Simulation summary

Compound  Symmetry  Case  Method  Remark  net μ_spin per cell [μ_B]  Maximum spin magnetic moment on a single atom [μ_B]
In6N2P3As  P3m1  S substituting for N (site 2 of 2), 1 in 8  r2SCAN+rVV10  doubtful: the moment doesn't fit the electron count, so bands are partly filled on this k-mesh  0.778  0.054